First-principles data

The reaction HfCl4 → HfCl3* + Cl* at a full inhibitor layer of butanethiol (bound by BuSH + OH* → C4H9S* + H2O; 3.3 per nm²), less one molecule per cell, on a-HfO2 with a surface OH coverage of 6.7 per nm² (1.19 nm² cell) was studied in r²SCAN+rVV10 (remark: one patch of a glass that a learned potential made), where its Hf–O distance between the reacting atoms in the transition state equals 2.76 Å, its shorter active Cl-Hf distance in the transition state equals 2.85 Å and its transition-state Cl-Hf distance of the reacting pairs, longer of the two equals 3.05 Å. Within r²SCAN+rVV10, the reaction [C11H19O2]* + Hf(NMe2)4 → NMe2* + [C11H19O2]Hf(NMe2)3* (Hf(NMe2)4 = tetrakis(dimethylamido)hafnium) at a full inhibitor layer of 2,2,6,6-tetramethyl-3,5-heptanedione (enol) (bound by Hthd → C11H19O2* + ½ H2; 1.3 per nm²) on bare Cu(111) (1.48 nm² cell) (remark: an unconfirmed saddle) is found to have a Hf–O distance between the reacting atoms in the transition state of 2.12 Å, a Hf–N distance between the reacting atoms in the transition state of 3.06 Å and a N–Cu distance between the reacting atoms in the transition state of 2.02 Å.